GGA-PBEsol run on NbCrPt14 (space group P-1) finished: mean distance from Cr to its 12 nearest neighbours = 2.736 Å
LDA run on TaRhCoZn (space group I-4m2), (100) surface, 6.0 Å film finished: work function = 4.4 eV
PET-OMAD-S (machine-learned potential) run on (100)-oriented BaPtSi3 surface (space group I4mm), 11.0 Å film finished: surface energy = 0.9 J/m²
GGA-PBEsol run on Ca4RhAu3 (space group R-3m) finished: density of states within about 0.2 eV of the Fermi level = 0.488 states/eV per atom, shear modulus (Hill average) = 25.61 GPa, Young's modulus (Hill average) = 67.39 GPa, elastic constant C11 = 99.36 GPa, elastic constant C12 = 44.60 GPa, elastic constant C13 = 40.18 GPa
GGA-PBEsol run on K4Cu2SbBi (space group Amm2) finished: formation energy = -0.2 eV per atom
PET-MAD-S 1.6 (machine-learned potential) run on ordered Cd0.6Hg0.4Se0.2S0.8 (space group Imm2) finished: transverse speed of sound in a polycrystal = 1.527 km/s, elastic Debye temperature = 172.6 K
LDA run on Sb2AsTeSe (space group C2/m) (remark: doubtful: it includes the strain energy of another functional's geometry) finished: energy of mixing from Sb2AsTe2 and Sb2AsSe2 in the C2/m structure = 12.80 meV/atom
HSE06 run on Zr2Ni2InSb (space group I-42d) finished: formation energy = -0.8 eV per atom
GGA-PBEsol run on (010)-oriented BaNiF4 surface (space group Cmc21), 14.4 Å film finished: surface energy = 0.3 J/m²
HSE06 run on TiNi7 (space group Fm-3m) finished: largest spin moment on one atom = 1.283 μB
r²SCAN run on Ti6CuTe2 (space group P-62m) finished: volume = 18 Å³ per atom
TASK run on (001)-oriented IrInO4 surface (space group P21/c), 10.5 Å film (remark: doubtful: the smearing may have much effect on the result) finished: work function = 5.5 eV
r²SCAN+rVV10+SOC run on (100)-oriented BaIr2In5 surface (space group Immm), 10.9 Å film finished: density of states within about 0.2 eV of the Fermi level = 0.548 states/eV per atom
AM05 run on monazite-type CaSeO4 (space group P21/c) finished: calculated widest gap near the Fermi level = 3.958 eV, calculated gap between filled and empty levels = 3.958 eV
PET-OMat-S (machine-learned potential) run on Ti4VIr3 (space group I4/mmm) finished: elastic constant C44 = 80.12 GPa, Poisson's ratio (Hill average) = 0.322, longitudinal speed of sound in a polycrystal = 5.194 km/s, transverse speed of sound in a polycrystal = 2.663 km/s, elastic Debye temperature = 361.0 K
HSE06 run on SnGe5S3Te3 (space group P1), Al on the Ge site (Al_Ge) (site 3 of 5), 1 in 10 (remark: doubtful: it includes the strain energy of another functional's geometry) finished: substitution energy = -0.5 eV
r²SCAN+SOC run on VIr3 (space group P63/mmc), (0001) surface, 6.5 Å film finished: surface energy = 2.8 J/m²
GGA-PBEsol run on (101)-oriented FeBi2 surface (space group I4/mcm), 10.9 Å film finished: surface energy = 0.5 J/m²
vdW-DF-cx run on (001)-oriented TiGa2 surface (space group I41/amd), 18.1 Å film finished: density of states within about 0.2 eV of the Fermi level = 0.405 states/eV per atom
r²SCAN-L run on NbB2 (space group P-3m1) finished: density of states within about 0.4 eV of the Fermi level = 0.353 states/eV per atom
HSE06 run on V2MoGe2 (space group P4/mbm) finished: formation energy = -0.2 eV per atom
r²SCAN run on Zr2AgIn (space group P4/mmm), Pd on the Ag site (Pd_Ag), 1 in 8 finished: lattice constant a = 3.139 Å, lattice constant c = 8.406 Å, mean distance from the doped site to its 12 nearest neighbours = 3.023 Å, change in volume per atom = -0.531 %
r²SCAN+D3(BJ)-ATM run on (001)-oriented Ti6C2O surface (space group P42/mnm), 9.2 Å film finished: work function = 3.2 eV
BEEF-vdW run on ordered Hf0.375Zr0.625N (space group P3m1) finished: density of states within about 0.4 eV of the Fermi level = 0.270 states/eV per atom
SevenNet-l3i5 (machine-learned potential) run on BaCuBSe3 (space group C2/m) finished: lowest optical phonon at the zone centre (negative if imaginary) = -38.00 cm⁻¹
LDA run on CsSrTeF (space group P4/nmm) finished: shear modulus (Hill average) = 15.70 GPa, Young's modulus (Hill average) = 40.99 GPa, elastic constant C11 = 49.20 GPa, elastic constant C12 = 28.59 GPa, elastic constant C13 = 22.95 GPa, elastic constant C33 = 71.05 GPa
SevenNet-0 (machine-learned potential) run on BaH2TeO2F4 (space group Pmn21) finished: lowest optical phonon at the zone centre (negative if imaginary) = 49.23 cm⁻¹
GW (G₀W₀@HSE06) run on ordered RbBaAs0.5Sb0.5 (space group P4mm) finished: calculated band gap = 1.5 eV
MACE-MPA-0 (machine-learned potential) run on Ta2Ru3Al (space group P4/mmm) finished: elastic constant C44 = 105.1 GPa, Poisson's ratio (Hill average) = 0.339, longitudinal speed of sound in a polycrystal = 5.498 km/s, transverse speed of sound in a polycrystal = 2.712 km/s, elastic Debye temperature = 366.9 K
HSE06 run on ordered Hg0.5Zn0.5S, (100)-oriented film, about 10 Å thick (on the ordered crystal's own axes) finished: calculated smallest direct gap = 2.307 eV
r²SCAN+D3(BJ) run on (100)-oriented ordered YSc0.5In0.5N2 surface (space group Pmm2), 11.9 Å film finished: surface energy = 1.3 J/m²
HISS+SOC run on (11-20)-oriented Ta2RuCoSi2 surface (space group R-3m), 5.9 Å film (remark: doubtful: it includes the strain energy of another functional's geometry) finished: surface energy = 2.2 J/m²